Calculated properties

Crystal; Space group; Theory; Remark; Result
Fm-3m KCl (100)/R-3m NaInS₂ (10-14); -; r²SCAN+rVV10 with HSE06 band edges; -; "valence band discontinuity ΔEv (positive if higher in KCl) -1.67 eV; conduction band discontinuity ΔEc (positive if higher in KCl) 2.12 eV"
P-6m2 MoP(10-10) on Pmc21 AlGaN2(010) [wurtzite (10-10)]; -; r²SCAN+rVV10; this method failed a lab check: work of separation; work of separation 1.78 J/m²
trigonal Ta₇C₃; P-3; DFT (r2SCAN); -; volume 14.4 Å3/atom
Pnma LaLuO₃ (001)/I4/m Ba₂CaWO₆ (112); -; r²SCAN+rVV10 with HSE06 band edges; -; "valence band discontinuity ΔEv (positive if higher in LaLuO₃) 0.607 eV; conduction band discontinuity ΔEc (positive if higher in LaLuO₃) 2.92 eV"
Fm-3m ScN (100)/R-3 Y₆WO₁₂ (01-12); -; r²SCAN+rVV10 with HSE06 band edges; -; "valence band discontinuity ΔEv (positive if higher in ScN) 2.59 eV; conduction band discontinuity ΔEc (positive if higher in ScN) -0.900 eV"
P4/nmm WO₃ (001)/P4/nmm SnO (001) stack; -; r²SCAN+rVV10; -; "work of separation 0.554 J/m²; minimum distance across the interface d_min 2.98 angstrom; dipole-induced potential shift at the interface 2.24 eV"
Fm-3m CaO(100) on P2/c ScTaO4(11-1); -; r²SCAN+rVV10 with HSE06 band edges; -; "valence band discontinuity ΔEv (positive if higher in CaO) 0.856 eV; conduction band discontinuity ΔEc (positive if higher in CaO) 0.375 eV"
hexagonal SnNb₃P₂; P-6m2; DFT (r2SCAN); -; bulk elastic modulus 163 GPa
Pd(111) on Al2O3(01−12) (corundum structure); -; r²SCAN+rVV10; -; equilibrium interface separation deq 2.07 angstrom
film of Ir (111) on ZrO₂ (100) (polar orthorhombic hafnia type); -; r²SCAN+rVV10; -; equilibrium interface separation deq 1.93 angstrom
Fm-3m BaTe (100)/I4/mcm Ba₃SiO₅ (001); -; r²SCAN+rVV10 with HSE06 band edges; -; "valence band discontinuity ΔEv (positive if higher in BaTe) 0.446 eV; conduction band discontinuity ΔEc (positive if higher in BaTe) -2.45 eV"
Fm-3m Al (100)/P4/mmm K₂PdCl₄ (111) Schottky contact; -; r²SCAN+rVV10 with HSE06 band edges; this method failed a lab check: a barrier's change between two metals on one substrate; "Schottky barrier to the conduction band 0.477 eV; Schottky barrier to the valence band 2.57 eV"
Fm-3m LiBr(110) on Fd-3m Si(110), fit 3; -; r²SCAN+rVV10; -; "work of separation 0.752 J/m²; minimum distance across the interface d_min 2.55 angstrom; dipole-induced potential shift at the interface -1.34 eV"
Fm-3m SrO(100) on I-43d Bi4Ge3O12(100); -; r²SCAN+rVV10 with HSE06 band edges; -; "valence band discontinuity ΔEv (positive if higher in SrO) 1.06 eV; conduction band discontinuity ΔEc (positive if higher in SrO) 1.26 eV"
monoclinic SnTi₅N; C2/m; DFT (r2SCAN); -; enthalpy of formation -0.77 eV per atom
bilayer with WS₂ on top of PtSTe; -; r²SCAN+rVV10 with HSE06 band edges; this method failed a lab check: barrier for holes; valence band discontinuity ΔEv (positive if higher in PtSTe) 0.806 eV
I4₁/amd MoB (001)/Fm-3m KCl (100) stack; -; r²SCAN+rVV10; -; "minimum distance across the interface d_min 2.85 angstrom; dipole-induced potential shift at the interface 2.17 eV"
In₀.₄₃₇₅Ga₀.₅₆₂₅As₀.₅Sb₀.₅/In₀.₆₂₅Al₀.₃₇₅As₀.₆₈₇₅Sb₀.₃₁₂₅ heterostructure (substrate: InAs(001)); -; HSE06+SOC; -; "conduction band discontinuity ΔEc (positive if higher in In₀.₆₂₅Al₀.₃₇₅As₀.₆₈₇₅Sb₀.₃₁₂₅) 0.189 eV; valence band discontinuity ΔEv (positive if higher in In₀.₄₃₇₅Ga₀.₅₆₂₅As₀.₅Sb₀.₅) 0.244 eV; calculated energy gap of In₀.₄₃₇₅Ga₀.₅₆₂₅As₀.₅Sb₀.₅ 0.334 eV; calculated energy gap of In₀.₆₂₅Al₀.₃₇₅As₀.₆₈₇₅Sb₀.₃₁₂₅ 0.767 eV"
P6₃/mmc MoSe₂ (0001)/I-42d CuBS₂ (101), fit 3; -; r²SCAN+rVV10 with HSE06 band edges; -; "valence band discontinuity ΔEv (positive if higher in MoSe₂) -0.125 eV; conduction band discontinuity ΔEc (positive if higher in MoSe₂) -1.46 eV"
Fm-3m CaTe(100) on F-43m AgI(110); -; r²SCAN+rVV10; -; "work of separation 0.456 J/m²; minimum distance across the interface d_min 2.75 angstrom; dipole-induced potential shift at the interface -0.899 eV"
cubic Ni₂Ti₄O; Fd-3m; DFT (r2SCAN); -; "exothermicity of the reaction with Mg(s) 0.00 eV per Mg atom; first-step magnesium uptake by weight of starting material 0.0 %"
Tl/BP (110) Schottky contact; -; r²SCAN with HSE06 band edges; "this method failed a lab check: a barrier's change between two contacts on one III–V crystal; this method failed a lab check: a barrier's change between two nitrides or other such compounds on Si or Ge"; "Schottky barrier to the conduction band 1.41 eV; Schottky barrier to the valence band 0.535 eV"
P6₃/mmc V₂GaC (0001)/F-43m ZnS (110) Schottky contact, fit 3; -; r²SCAN+rVV10 with HSE06 band edges; this method failed a lab check: a barrier's change between two metals on one substrate; "Schottky barrier to the conduction band 0.794 eV; Schottky barrier to the valence band 2.61 eV"
bilayer PbF4; -; r²SCAN+rVV10; this method failed a lab check: normal stiffness; out-of-plane interlayer stiffness 108 GPa/nm